Crystal & Space group & System & Theory & Remark & Result \\
\hline
Cl-terminated Si0.5Ge0.5(100)-(2×1) surface with one Cl per dimer atom & - & etch step (*Ge)(*Si)SiCl2 + Cl(g) → (*Si)SiCl3 + *Ge• (Cl• breaking the Si-Ge back bond, from the Si side; once the site has reacted with 1 Cl2), simulation cell with a 1.22 nm² cross-section parallel to the surface & RPBE//r2SCAN+rVV10 & r2SCAN+rVV10 missed its lab check on barriers; includes the strain of a crowded layer; its electronic state is in doubt; one random arrangement of the alloy; semilocal DFT tends to lower or remove radicals' barriers; the saddle covers only a later part of the step; without the halogen atom's spin-orbit coupling & TS energy relative to separated reactants -0.99 eV \\
non-crystalline In2O3 & - & O atom (bonded to 4 In; to 3 In without the defect; 2.47 Å from the defect) at interstitial H (charge -1; as H on metal; nearest metals In at 1.8 Å, In at 2.0 Å, In at 2.5 Å, In at 3.3 Å and In at 3.7 Å) & r2SCAN & such values missed their lab check; a learned potential made the glass; usually not the lowest form at this charge & oxygen-17 quadrupolar coupling C_Q -1.51 MHz; asymmetry parameter of the nuclear quadrupole interaction 0.82 \\
Ir & Fm-3m & neutral Ir vacancy & RPBE on rescaled r2SCAN geometries & not checked against measurements & E_form 1.46 eV \\
monoclinic ZrO2 & P21/c & interstitial H, charge +1, no free-carrier scattering, 1e20 defects/cm³, averaged over directions & HSE06 (partly with r2SCAN force constants) + T-matrix and Boltzmann transport & the same calculation in r2SCAN missed its lab check on dopants that give free carriers; the defect's scattering is probably a little low; the host's anharmonic force constants fit less well than usual & LTC at room temperature with the defect modelled as massless and altering only the interatomic force constants 10.7 W/m·K \\
low quartz (silicon(IV) oxide) & - & O-site Te (TeO), total spin moment of 2 μB in the +2 charge state and 1 μB in the +1 charge state, with a metastable structure in the +2 charge state & DD-r2SCAN & the carrier changes its orbital on the way; one vibration describes it poorly; such barriers missed their lab check, and real ones can be far lower & classical activation energy for hole capture at charge +1, from the CC diagram 0.35 eV; activation barrier for capture of a hole at charge +1, Marcus model 0.22 eV \\
the reaction Ru(CH2CHCHCH2)(PhEt)* + O* → Ru(cyclo[C(CHCH3)CHCHCHCHCH])(CH2CHCHCH2)* + OH* on Ru(10-11) & - & PhEt: ethylbenzene & RPBE//rev-vdW-DF2 & the barrier may be far too high, as the path may not begin at the reactant's lowest pose & reaction barrier referenced to the separately adsorbed reactants 1.72 eV \\
Pd2Al3 & P-3m1 & antisite disorder, long-range order parameter 0.75, where 1 is ordered and 0 random & r2SCAN on PBEsol geometries & - & density of states at the Fermi level 0.26 states/(eV atom); per-atom energy increase over the pristine crystal 0.143 eV per atom \\
the gas-phase dissociative ionization e⁻ + Ir(Me-amd)(CO) → Ir(CO)⁺ + Me-amd + 2 e⁻ & - & Me-amd: N,N'-dimethylacetamidinato & PBE0-D3(BJ)//ωB97X-D3(BJ) & not checked against measurements & thermochemical onset at 0 K 12.07 eV \\
Ga-doped wurtzite Al0.75Sc0.25N with Ga on 8.33% of cation sites & - & (0001) thin film under -3% biaxial strain, one quasirandom Al32Sc12Ga4N48 supercell & r2SCAN+rVV10 & - & average Born effective charge of N perpendicular to the c axis -2.71 e; mean BEC of N along c -2.82 e \\
beta-trisilicon tetranitride & - & Si-site Ca (CaSi), q = -2, defect density 1×10²⁰ cm⁻³, without phonon-carrier scattering, orientational average & PBEsol (partly with r2SCAN force constants) + T-matrix and Boltzmann transport & the same calculation in r2SCAN missed its lab check on dopants that give free carriers; the defect's scattering is probably a little low; this method makes the pure crystal's conductivity far too high & increase in inverse thermal conductivity at room temperature 15 m K/kW \\
self-localized holes in the peroxide configuration (q = +2) in an amorphous In-Ga-O network with 1 In to every 1 Ga & - & charge +2, as a peroxide ion, with O bonded to In at 2.20 Å, In at 2.30 Å, In at 2.30 Å, and O bonded to Ga at 1.99 Å, In at 2.16 Å & r2SCAN & a learned potential made the glass & bond distance R_O–O 1.507 Å; highest harmonic vibrational frequency of the defect atoms (host fixed) 850 cm⁻¹; average Bader effective charge of the O in question -0.72 e \\
diamond cubic Si & Fd-3m & Zn on Si's site next to Zn on Si's site, charge -1, spin 1/2, about C2h symmetry, nucleus: Si with 4 Si at 2.34 to 2.36 Å, 3.8 Å from the atom with the most spin, mean of 4 alike & HSE06 & probably depends on the cell's size; the isotropic part lacks core polarization & smallest-magnitude principal value of the ²⁹Si hyperfine tensor -1.66 MHz; intermediate-magnitude principal value of the ²⁹Si hyperfine tensor -1.70 MHz; ²⁹Si principal hyperfine coupling constant of largest magnitude -7.20 MHz \\
gaseous Sc(OMe) & - & name: methoxoscandium & ωB97M-V//ωB97X-D3(BJ) & - & ground state multiplicity M 1 \\
Al3Lu & Pm-3m & - & r2SCAN & not checked against measurements & unbound Schottky defect formation energy per f.u. 5.25 eV; energy to form two complementary antisites, unbound and far apart 3.98 eV; Al Frenkel pair formation energy for well-separated defects 3.33 eV; Lu Frenkel pair formation energy for well-separated defects 5.12 eV \\
unsupported (-201) thin film of β-phase (C2/m) Ga2O3 with a thickness of 4 cation layers & - & hkl relative to a 12.2 Å × 3.0 Å × 5.8 Å cell, unpassivated & r2SCAN+rVV10 & not checked against measurements; the film left that phase as it relaxed, and what it became depends on the search & slab energy in excess of the bulk crystal divided by the total area of both surfaces 1.311 J m⁻²; energy relative to the bulk β (C2/m) phase 458.7 meV per cation; absolute value of the vacuum-level discontinuity across the film 0.00 eV \\
otherwise clean Si(001)-2×1, with one P atom in the nearest like top site that isn't bonded to the site & - & reaction H* + H* → H2(g) (recombinative desorption) at neighbouring atoms of two dimers in one row (Si-H and Si-H), 2.36 nm² cell & RPBE//r2SCAN+rVV10 & r2SCAN+rVV10 missed its lab check on barriers; a bare dimer is flat rather than buckled in some state & reaction barrier 2.09 eV; activation energy of the reverse reaction starting from the adsorbed products 0.17 eV \\
low-density amorphous InGaZnO4 (5.24 g/cm³) & - & O atom (neighbours Ga at 1.82 Å (which has 4 O), In at 2.15 Å (6 O), In at 2.18 Å (5 O)), sample 4, generated by quenching, no defect introduced & LAK ΔSCF on r2SCAN geometries & not checked against measurements; a learned potential made the glass & O 1s core-level binding energy shift relative to the O average in the defect-free film -0.50 eV \\
the aqueous cleavage of the Ge-O bond of GeF3-OSiH3 (a cluster model of SiGe's oxide) by HF with H3O⁺ & - & 3 further explicit waters, etchant at 1 mol/L, its parts already together, an alternative to the lowest path found, associative path & PBE0-D3(BJ)/SMD//B3LYP-D4 & this method missed its lab check; rough, as a constrained structure stands in for a saddle; the vibrations don't confirm a saddle & activation free energy at 25 °C (largest rise from the reactants or any earlier minimum) 41.3 kJ/mol \\
(-111) face of bare monoclinic HfO2 & - & ordered monolayer of the thiol C4H10S (R-SH → RS* + H*, R = butyl, H* on a surface anion), 4.58 molecules/nm², 2 per cell & rev-vdW-DF2 & not checked against measurements; protons moved, so the layer isn't quite the equation's product & energy of reaction per attached molecule starting from the unfunctionalised substrate and the gas (negative if downhill) -1.42 eV; area-normalised energy of reaction between the uncoated substrate and the vapour (negative when exothermic) -6.5 eV/nm² \\
B-doped InGaZnO4 (R3m, 25% of In sites substituted, 3.1×10²¹ cm⁻³) & - & layered Ga/Zn ordering, periodically repeated neutral impurities of Cs symmetry, r2SCAN lattice of the pure host crystal, spin-orbit coupling not included & r2SCAN & not checked against measurements; the host is distorted throughout the cell & rms electron–impurity matrix element times supercell volume at momentum transfer 1.12 Å⁻¹, 2.69 eV from the band edge 27 eV Å³ \\
TiC (100), bare & - & (dimethylamino)trimethylsilane adsorbed, cell footprint 1.21 nm² & optB88-vdW//r2SCAN+rVV10 & not checked against measurements & E_ads of the molecule (negative = bound) -1.10 eV \\
sapphire (aluminum(III) oxide) & - & O-site Cl (ClO) & r2SCAN & - & Bader charge on Cl for defect charge state q = +1 -0.95 e \\
t-KNbO3(001) (space group P4mm) between Rh-terminated RhAl(001) electrodes in short circuit & - & KO-terminated film of 17 cation planes, RhAl electrodes (CsCl structure) coherently strained to the film, sharp interfaces, monodomain & TASK on r2SCAN+rVV10 geometries & not checked against measurements; the electrode is strained by up to 5.6%; carriers spilled into the film in r2SCAN+rVV10, so barriers and fields reflect a pinned band edge, not the interface & electric field across the film thickness (negative when opposing the polarisation) -3.2 MV/cm \\
gallium zinc oxide (amorphous, 1 Ga per 5 Zn) & - & Ga atom (bonded to 4 O; 3.68 Å from the defect) at interstitial H (charge -1; as H on metal; nearest metals Zn at 1.7 Å, Zn at 1.8 Å, Zn at 2.6 Å, Zn at 3.3 Å and Zn at 3.3 Å) & r2SCAN & not checked against measurements; a learned potential made the glass; usually not the lowest form at this charge; without the cell's charged background, about 0.2 eV higher per unit of positive charge; with the core hole its sign may differ & Ga 1s binding energy shift in the initial-state approximation, relative to the Ga mean in the pristine film 0.01 eV; defect-induced initial-state shift in the Ga 1s binding energy of the same atom -0.01 eV \\
rutile TiO2 with 2 Al for Ti and 1 O vacancy in 8 formula units & - & lowest arrangement found, (001) film at +1% biaxial strain, space group Cm, the ideal rutile cell's axes a ≤ b & LDA & the same calculation in PBEsol on the r2SCAN+rVV10 structure missed its lab check & optical dielectric constant along the a axis 5.55; electronic dielectric constant ε∞ along b 5.55; c-axis electronic dielectric constant 6.53 \\
an adlayer of SiH3 on Si-terminated NbSi2(10-12) & - & 1.53 nm² cell & rev-vdW-DF2 & - & work function Φ at 0.7 nm⁻² 4.88 eV; mean Bader charge per adsorbate at 0.7 per nm² -0.43 e; work function Φ at 2.6 nm⁻² 4.50 eV; mean Bader charge per adsorbate at 2.6 per nm² -0.25 e; work function Φ at 3.9 nm⁻² 4.33 eV; mean Bader charge per adsorbate at 3.9 per nm² -0.24 e \\
gas-phase dissociative ionization e⁻ + GaH(OMe) → GaH⁺ + OCH3 + 2 e⁻ & - & - & B2GP-PLYP-D3(BJ)//ωB97X-D3(BJ) & not checked against measurements & thermochemical onset at 0 K 10.77 eV \\
germanium & Fd-3m & substitutional Sb on the Ge site at the 30° Shockley partial dislocation, Burgers vector 1/6⟨112⟩, line along ⟨110⟩, glide plane (111), core structure: glide set, with its core atoms paired along the line, one defect per 16.1 Å of line & dielectric-dependent r2SCAN hybrid on r2SCAN geometries & the same calculation in r2SCAN missed its lab check in Si; an electronic state is unsure & binding energy to the dislocation in charge state +1 (positive = attractive) 0.19 eV \\
gas-phase DEA reaction HfO(OH)2 + e⁻ → Hf(OH)2 + O⁻ & - & - & ωB97M-V//ωB97X-D3(BJ) & not checked against measurements & thermochemical onset at 0 K 5.31 eV \\
In-Ga-Zn oxide (amorphous, 5:1:6 metal atomic ratio) & - & Zn atom (bonded to 5 O at 2.00 to 2.24 Å), sample 4, generated by quenching, no defect introduced & r2SCAN with semicore states & such values missed their lab check; a learned potential made the glass & electric quadrupole interaction constant C_Q(⁶⁷Zn) 18.6 MHz \\
RuO4 adsorbed at the Ru/Si-terminated (110) face of CsCl-type RuSi & - & - & optB88-vdW//rev-vdW-DF2 & the same calculation in rev-vdW-DF2 missed its lab check & adsorption energy, with more negative values meaning stronger binding -5.25 eV; ΔEf (vs. Ru(s), H2O(g), H2(g)) 0.84 eV \\
amorphous SiO2 with one OH group to six Si (modelled as Si36O75H6) & - & one CH4 molecule, at one cell's bottleneck, in a ring of 10 Si and 10 O atoms, centred 2.37 Å from the nearest atom of the undisturbed glass, closest contact H to O 2.02 Å & r2SCAN on r2SCAN+rVV10 geometries & not checked against measurements; the glass is a bond-switching model & permeation activation energy EP (maximum along the most favorable pathway through the glass, measured from the free gas) 1.04 eV; bottleneck energy of the easiest diffusion path through the glass, relative to the most stable site 1.16 eV \\